{"formula": "CoPdNi2 intermetallic", "sg": "R3m", "xc": "GGA-PBEsol", "electronic DOS in a window of about ±0.2 eV centered on the Fermi energy [states/eV per atom]": 1.246, "average band velocity magnitude at EF [10⁵ m/s]": 2.815, "spin polarization P close to the Fermi level [%]": -70.63, "largest local magnetic moment (spin contribution) [μ_B]": 1.819}
{"formula": "Mg2Hg2Se3S", "sg": "Pm", "xc": "GGA-PBEsol", "Voigt–Reuss–Hill shear modulus [GPa]": 14.87, "isotropic Young's modulus in the Voigt–Reuss–Hill (VRH) scheme [GPa]": 40.63, "maximum zone-centre vibrational frequency of the computational cell [cm⁻¹]": 331.9, "energy of mixing ΔE_mix (reference states: MgHgSe2 and MgHgS2, both in space group Pmn21) [meV/atom]": 14.76, "Hill-averaged Poisson ratio": 0.366, "longitudinal wave speed cL in a polycrystal [km/s]": 3.543}
{"formula": "Nb2ZrCN2", "sg": "P-3m1", "case": "point defect Ta_{Zr}, 1 in 4", "xc": "HSE", "energy of substitution [eV]": 1.89}
{"formula": "hafnium vanadium carbide (Hf4VC5)", "sg": "I4/mmm", "case": "neutral vanadium-on-hafnium antisite defect (site 1 of 2), 50-atom cell", "xc": "HSE", "electronic DOS in a window of about ±0.4 eV centered on the Fermi energy [states/eV per atom]": 0.149}
{"formula": "In5AgS4Se4", "sg": "P-42m", "xc": "r²SCAN", "lattice constant a [Å]": 5.750, "unit-cell parameter c [Å]": 11.68}
{"formula": "LuPb2 intermetallic", "sg": "I4/mmm", "case": "(100) facet, 9.6 Å film", "xc": "SevenNet-0 (machine-learned potential)", "surface energy [J/m2]": 0.44}
{"formula": "copper iridium sulfide (CuIrS2)", "sg": "P21/m", "case": "point defect V_{S}[0] (site 2 of 2), 32-atom cell", "xc": "r2SCAN-L", "calculated maximum gap around the Fermi energy [eV]": 1.029, "calculated E_LUMO − E_HOMO [eV]": 1.029}
{"formula": "La2Cu3Al", "sg": "P63/mmc", "case": "(10-10) surface, 9.6 Å film", "xc": "r²SCAN", "workfunction [eV]": 2.27}
{"formula": "platinum copper antimonide (Pt6CuSb)", "sg": "Fm-3m", "case": "point defect Bi_{Sb}, 1 in 4", "xc": "r²SCAN", "energy of substitution [eV]": 0.94}
{"formula": "CdSr2AsSb", "sg": "Cmc21", "case": "point defect Se_{Sb}, 1 in 6", "xc": "LDA", "remark": "doubtful: it includes the strain energy of another functional's geometry", "energy of substitution [eV]": -0.74}
{"formula": "scandium indium nitride (Sc6InN7)", "sg": "R-3", "case": "point defect V_{Sc}[0], 28-atom cell", "xc": "B3LYP", "remark": "doubtful: the moment doesn't fit the electron count, so bands are partly filled on this k-mesh", "calculated maximum gap around the Fermi energy [eV]": 1.444, "calculated E_LUMO − E_HOMO [eV]": 0.000, "net spin magnetization integrated over the cell [μ_B]": 2, "largest local magnetic moment (spin contribution) [μ_B]": 0.419}
{"formula": "sodium thallium iodide (Na4TlI5)", "sg": "Immm", "case": "(100) facet, 9.1 Å film", "xc": "HSE", "avg. NN distance rNN [Å]": 3.114, "geometric slab thickness excluding atomic radii [Å]": 7.451, "shortest nearest-neighbor distance [Å]": 3.036}